Crystal, Symmetry, Case, Functional, Remark, Isotropic ¹⁷⁷Hf hyperfine coupling a [MHz], Axial ¹⁷⁷Hf hyperfine coupling b (A∥ = a + 2b) [MHz]
beta-Si3N4, -, "silicon-hafnium pair (Si_N–Hf_Si), charge -2, spin 1/2, on the N site with 3 Si at a mean 1.74 Å, about C1 symmetry, nucleus: Hf with 4 N at 2.07 to 2.93 Å, part of the defect, 2.78 Å from the atom with the most spin", PBEsol on HSE06 geometries, the isotropic part lacks core polarization, 49.4, 7.65
monoclinic HfO2, P21/c, "Ti on Hf's site next to Zr on Hf's site, charge -1, spin 1/2, about C1 symmetry, nucleus: Hf with 7 O at 2.05 to 2.25 Å, 3.41 Å from the atom with the most spin", HSE06, hardly checked against measurements for such a metal; the isotropic part lacks core polarization, 7.26, 0.18
α-Al2O3, "R-3c, rhombohedral", "vacancy-hafnium pair (V_Al–Hf_Al), charge +1, spin 3/2, about C1 symmetry, nucleus: Hf with 6 O at 1.92 to 2.25 Å, part of the defect, 4.34 Å from the atom with the most spin", r2SCAN on HSE06 geometries, the ground state is unsure; the isotropic part lacks core polarization, -0.64, 0.16
HfZrO4, Pc, "W on Hf's site next to interstitial O, polar orthorhombic phase, Hf and Zr in alternate (001) planes, charge -1, spin 1/2, about C1 symmetry, nucleus: Hf with 7 O at 2.07 to 2.26 Å, 3.6 Å from the atom with the most spin", r2SCAN on HSE06 geometries, hardly checked against measurements for such a metal; the isotropic part lacks core polarization, 9.26, 0.51
hafnon (HfSiO4), -, "titanium-lanthanum pair (Ti_Hf–La_Hf), charge +1, spin 1, about C1 symmetry, nucleus: Hf with 8 O at 2.04 to 2.29 Å, 8.56 Å from the atom with the most spin", r2SCAN on HSE06 geometries, the isotropic part lacks core polarization, -8.02, -0.27